DFT results

Stillinger-Weber (force field) gives Cd2Hg3S3Se2 (Imm2) a bulk modulus of 60 GPa.